DFT results

At the r²SCAN+U level, Ga4Cr2O9 [No. 165] (T = 600 K) shows a median MFP of heat-carrying phonons of 36 nm, a median velocity of the phonons responsible for heat conduction of 4.1 km/s and a median relaxation time of heat-carrying phonons of 8.2 ps.

According to HSE06+SOC, electrons in Ca6HfS8 [Fm-3m] has a maximum PF/τ at room temperature of 9.8 ×10¹⁰ W/(m K² s), a maximum PF/τ at 600 K of 29 ×10¹⁰ W/(m K² s) and a maximum PF/τ at 900 K of 48 ×10¹⁰ W/(m K² s).